Simulation summary

## tetragonal LaSi2TaO8 (100) (I-4m2), slab thickness = 10.3 Å
PBE0@PBE results
ionization energy: 8.57 eV